DFT results

triclinic Al2B12CN13 (space group P1, #1), dopant pair: middle by r²SCAN+rVV10 (remark: doubtful: it includes the strain energy of another functional's geometry) -> pair interaction energy (negative = attractive) -0.378 eV
monoclinic Sn3Si15Ge16Sb2 (space group Cm, #8), dopants on nearby sites by PBE -> pair interaction energy (negative = attractive) 0.063 eV
triclinic ordered BSi6.5Sn7.5 (space group P1, #1), dopant pair: middle by LDA (remark: doubtful: it includes the strain energy of another functional's geometry) -> pair interaction energy (negative = attractive) 0.051 eV
monoclinic Hf5AlN8 (space group Pm, #6), dopants on nearby sites by MACE-MPA-0 (machine-learned potential) -> pair interaction energy (negative = attractive) 0.943 eV
trigonal Mg6Zn6S5ClSe6 (space group P3m1, #156), dopant pair: middle by r²SCAN+D3(BJ)-ATM (remark: doubtful) -> pair interaction energy (negative = attractive) -0.047 eV
rhombohedral Ga5AlSiAs5 (space group R3, #146), dopant pair: middle by PBE -> pair interaction energy (negative = attractive) -0.082 eV
monoclinic ordered Ge4.5Si12.5P (space group Cm, #8), pair in the far arrangement by GFN1-xTB (tight binding) -> pair interaction energy (negative = attractive) -0.231 eV
Ta6S6AsSe5 (space group Cm), close pair by PET-OMAD-S (machine-learned potential) (remark: doubtful: it includes the strain energy of another functional's geometry) -> pair interaction energy (negative = attractive) -0.252 eV
Zn16Ga2Se3S6Te9 (space group P1), middle pair by AM05 (remark: doubtful: it includes the strain energy of another functional's geometry) -> pair interaction energy (negative = attractive) -0.283 eV
monoclinic Sc9Al6C2N13 (space group Cm, #8), pair in the far arrangement by MACE-MPA-0 (machine-learned potential) -> pair interaction energy (negative = attractive) 0.267 eV
hexagonal Na9Cd2Ag16 (space group P-62m, #189), pair in the far arrangement by PET-MAD-S 1.6 (machine-learned potential) -> pair interaction energy (negative = attractive) -0.016 eV
tetragonal ordered In0.125Ga0.875Sb (space group P-4m2, #115), pair in the far arrangement by MACE-MPA-0+D3(BJ) (machine-learned potential) -> pair interaction energy (negative = attractive) 0.006 eV
monoclinic Sn2Pt2S2SbSe5 (space group Cm, #8), pair in the far arrangement by LDA (remark: doubtful: it includes the strain energy of another functional's geometry) -> pair interaction energy (negative = attractive) 0.820 eV
Sb4PTe5, free-standing 2D crystal, dopants on nearby sites by SevenNet-0+D3(BJ) (machine-learned potential) -> pair interaction energy (negative = attractive) -0.176 eV
monoclinic Cd9TeSe8 (space group Cm, #8), dopants on nearby sites by PBE -> pair interaction energy (negative = attractive) 0.004 eV
rhombohedral Si8Ge7S (space group R3m, #160), pair in the far arrangement by PBE (remark: doubtful: it includes the strain energy of another functional's geometry) -> pair interaction energy (negative = attractive) 0.352 eV
monoclinic Sr8H8Br7Cl (space group C2/m, #12), dopant pair: middle by r2SCAN -> pair interaction energy (negative = attractive) -0.008 eV
Y6O8Cl (space group P1), far pair by optB88-vdW (remark: doubtful: it includes the strain energy of another functional's geometry) -> pair interaction energy (negative = attractive) 0.764 eV
trigonal Ta2Pt2S5ClSe2 (space group P3m1, #156), pair in the far arrangement by optB88-vdW (remark: doubtful: the reference from which the result counts may be unsound) -> pair interaction energy (negative = attractive) -1.030 eV
monoclinic Ga12SbTe8Se3 (space group Cm, #8), dopants on nearby sites by r²SCAN+D3(BJ) (remark: doubtful) -> pair interaction energy (negative = attractive) -0.152 eV
monoclinic Ge9Si11P (space group Cm, #8), dopant pair: middle by SCAN (remark: doubtful: it includes the strain energy of another functional's geometry) -> pair interaction energy (negative = attractive) 0.006 eV
monoclinic Hg9Zn9P2S16 (space group Cm, #8), dopant pair: middle by r²SCAN+SOC (remark: doubtful: it includes the strain energy of another functional's geometry) -> pair interaction energy (negative = attractive) -0.245 eV
monoclinic Pt2Pd2Te7S (space group Cm, #8), dopants on nearby sites by r2SCAN (remark: doubtful: it includes the strain energy of another functional's geometry) -> pair interaction energy (negative = attractive) -0.088 eV
Cd3Ag2Hg10Te15 (space group P1), close pair by LDA (remark: doubtful: it includes the strain energy of another functional's geometry) -> pair interaction energy (negative = attractive) 0.097 eV